With r2SCAN, we obtain for Ga2In3Sb5 in No. 119 (+3% shear strain between [110] and [001]) an E_strain of 2.992 meV/atom and a shear stress of 0.983 GPa. With HSE06@PBE, we obtain for HgKO in No. 12 a calculated band gap of 1.64 eV. Calculations on Sn2CuAu2Ni in No. 71 with PBEsol yield an a-axis lattice constant of 3.922 Å, a unit-cell parameter b of 4.161 Å, a cell length c of 12.71 Å, a calculated density of 12.07 g/cm³ and a nearest-neighbor distance averaged over all atoms of 2.660 Å. With PBEsol, we obtain for ZrHf5Sc2N8 in No. 139 (at 6 GPa) an average DOS within approximately ±0.4 eV of the Fermi level of 0.276 states/eV per atom. Calculations on C18H10Cl2O2S2 in No. 2 (-3.6% uniaxial strain along [100]) with LDA yield a hole eff. mass (directional harmonic avg.) of 6.894 m0. With PET-OMat-S (machine-learned potential), we obtain for Cu4Ni3 in No. 160 a stiffness matrix element C44 of 55.61 GPa, an isotropic Poisson ratio (VRH) of 0.319, a polycrystalline longitudinal sound velocity of 5.383 km s⁻¹, an aggregate shear-wave velocity VS of 2.776 km s⁻¹ and an elastic Debye temperature θD of 412.6 K. Calculations on AlSbSe in No. 11 with HSE06+D3 yield a V/N of 30.0 Å^3/atom. With PBEsol, we obtain for BiAlO3 in No. 12 (-2% biaxial strain in the (001) plane) a CBM effective mass of 0.72 m0.